Simulation summary

At the DFT (r2SCAN) level, PbSnCuSe$_{3}$ in #11 shows an average distance from the Pb site to its 10 nearest neighbors of 3.342 Å.
At the rVV10 level, SnTe3 in Cmcm (remark: doubtful: it relaxed to a cell whose proportions differ from the given one's by over 8%) shows an electronic density of states near the Fermi level (within about 0.2 eV) of 0.522 states/eV per atom and an energy difference ΔE with respect to the P4/nmm phase of 21.51 meV per atom.
According to EAM (force field), Fe2Pt3Pd2 in C2/m has a volume per atom of 13.7 Å³/atom.
At the MACE-MPA-0 (machine-learned potential) level, AuNiSn in P-62m shows an elastic tensor component C$_{44}$ of 6.66 GPa, a Voigt-Reuss-Hill Poisson ratio ν$_{VRH}$ of 0.467, a polycrystalline longitudinal sound velocity of 3.156 km/s, a speed of sound (shear waves, polycrystal) of 0.782 km/s and a θ$_{D}$^el of 102.9 K.